DFT results

| Crystal | Space group | Theory | Result |
|---|---|---|---|
| Na2ScSbSe3S | Pm | PET-OMat-S+D3(BJ) (machine-learned potential) | volume 23.0 Å³ per atom |
| La3As2S | Immm, #71 | r2SCAN+SOC | density of states within about 0.2 eV of the Fermi level 0.301 states/eV per atom |